With HSE06 hybrid DFT, we obtain for a C-vacancy complex in diamond cubic silicon (ground-state structure at each charge state q) (remark: the spin is unsure; it may have changed its form; a charge isn't stable at this strain) a defect level (+1/0) above E_v with -2% biaxial strain in the (001) plane, in the energetically preferred orientation of -0.016 eV.